Calculated properties

LAK on r2SCAN geometries gives a Zn atom (bonded to 5 O; to 4 O without the defect; 3.31 Å from the defect) at an O vacancy (charge +2; the missing O was bonded to 2 In and 2 Ga; nearest metals Ga at 2.2 Å, In at 2.3 Å, In at 2.5 Å, Ga at 2.8 Å and Zn at 3.3 Å) in amorphous In-Ga-Zn oxide (In:Ga:Zn = 4:1:1) (remark: such values missed their lab check; a learned potential made the glass; includes a lasting rearrangement of the glass) a ⁶⁷Zn NMR quadrupolar coupling parameter C_Q of 23.1 MHz.
DD-PBE0 on r2SCAN+rVV10 geometries predicts that B1 MgO with 4 substitutional Be on the Mg sublattice per 16-formula-unit supercell (model: one quasi-random cell, film orientation: (111), biaxial strain: +2%, space group: P1) (remark: not checked against measurements; for one orientation of the dopants) has a computed band-gap energy of 7.57 eV.
r2SCAN + Boltzmann transport with a constant relaxation time gives MnP-type molybdenum monoarsenide in Pnma (r2SCAN-optimized geometry with lattice parameters b < a < c) (remark: this method missed its lab check on Hall coefficients for a constant mean free path) an ordinary Hall coefficient for B ∥ a and ωcτ ≪ 1 at 295 K (RH < 0 for electrons) of -2.17 ×10⁻¹⁰ m³/C, an ordinary low-field Hall coefficient RH for B ∥ b at 295 K (negative for electrons) of -4.74 ×10⁻¹⁰ m³/C, a normal Hall coefficient at 295 K in a weak magnetic field parallel to c (negative for n-type conduction) of 3.01 ×10⁻¹⁰ m³/C and an ordinary RH at 295 K (low-field limit, directional average, negative if electron-like) of -1.30 ×10⁻¹⁰ m³/C.
r2SCAN with HSE06 band edges gives a Pb-on-Zr substitution in t-zirconia (remark: a further charge may be stable) a maximum stable charge state, q_max of 0.00 e and a lowest stable charge state q of -2 e.
B3LYP-D4/C-PCM predicts that the wet-etch step in which aqueous OH⁻ cleaves the Si-Si bond of the Si(OSiH3)2(SiH3)-SiH3 cluster representing the silicon underlying the native oxide (explicit solvation by 3 further H2O, 1 mol dm⁻³ etchant, by an associative mechanism) (remark: this method missed its lab check; rough, as its top isn't a saddle) has a Gibbs free energy increase at 25 °C between the two points that define the ωB97M-V barrier of 35.8 kJ mol⁻¹.
transition-state theory on ωB97M-V//r2SCAN+rVV10 gives (1,3-cyclohexadiene)(p-cymene)ruthenium adsorbed on OH-terminated amorphous SiO2 (4.1 OH nm⁻²) (10 Pa gas pressure, 1.45 nm² cell) (remark: not checked against measurements; one patch of a glass that a learned potential made; the slab has a lower form) a log10 of the equilibrium fractional coverage by the intact molecule at 250 °C, ignoring reactions of -2.7.
DFT-r2SCAN predicts that a Zn atom (bonded to 4 O; 2.46 Å from the defect) at interstitial H (charge -1; as a hydroxyl; nearest metals Zn at 2.4 Å, Zn at 2.5 Å, In at 2.6 Å, In at 2.6 Å and In at 2.7 Å) in a-In–Ga–Zn–O with cation ratio In:Ga:Zn = 2:1:3 (remark: such values missed their lab check; a learned potential made the glass; metals trap two of the electrons, and in HSE06 such forms are almost never as stable as charge +1; includes a lasting rearrangement of the glass; the sign means little, as η is near 1) has a ⁶⁷Zn NMR quadrupolar coupling parameter C_Q of 16.4 MHz and a η (EFG) of 0.95.
HSE06 (relaxed in HSE06) predicts that F on O's site in amorphous In-Ga oxide (In:Ga = 2:1) (at an O site originally bonded to Ga at 1.83 Å, In at 2.03 Å, In at 2.11 Å, Fermi level at the conduction band minimum, against ½F2 and ½O2) (remark: a learned potential made the glass; not checked against measurements; one site in one model) has an E_f (q = +1) of -0.94 eV.